Calculated properties

HSE run on CuPbSc (F-43m) finished: density of states within about 0.2 eV of the Fermi level = 0.117 states/eV per atom
HSE run on N5Ta3Ti2 (P-6m2) finished: density of states within about 0.2 eV of the Fermi level = 0.138 states/eV per atom, spin polarisation near the Fermi level = -71.88 %, largest spin moment on one atom = 0.605 μB